At the optB86b-vdW on r²SCAN geometries level, Ru on N's site in Ta4N3 (space group I4/mmm) (vacancy-ordered rock-salt structure, the lowest of the inequivalent sites) (remark: not checked against measurements) shows a solution energy of Ru relative to bulk Ru and N2 of 7.80 eV.
At the rev-vdW-DF2 on r²SCAN+rVV10 geometries level, one CO molecule in GeS2 with an amorphous structure (site of lowest insertion energy in one supercell, nearest atom of the unperturbed glass 2.98 Å from its center, tightest contact C–Ge 2.40 Å) (remark: not checked against measurements; a learned potential made the glass) shows a binding energy of the dissolved species in the host (free gas as zero, negative if bound) of -0.26 eV.
At the RPBE on r²SCAN geometries level, interstitial Ag in NbB2 (space group P6/mmm) (remark: not checked against measurements; it pushes an atom of B off its site) shows an E_sol(Ag) vs. bulk Ag of 9.30 eV.
According to RPBE on rescaled r²SCAN geometries, the bound Br–vacancy pair, with the vacancy on the Si site, in orthorhombic nickel silicide (Ni2Si) (space group Pnma) (Br adjacent to 10 Ni, relative to the defect-free crystal and gas-phase Br2, pure Si as reservoir for the removed Si) (remark: not checked against measurements) has an energy of solution ΔE_sol (ZPE not included) of 4.38 eV and a dissolution energy with r2SCAN zero-point correction of 4.40 eV.